compound  space group  system  theory  remark  E_f^eff (300 °C, stoichiometric) [eV]  effective formation energy at 300 °C with 0.2 at.% excess Al [eV]  effective formation energy at 300 °C with 0.2 at.% excess Zr [eV]
Al3Zr  I4/mmm  interstitial Zr, in an open site, not as a dumbbell, lowest such form found, D023 structure  RPBE + dilute-defect thermodynamics  not checked against measurements  3.58  4.96  2.50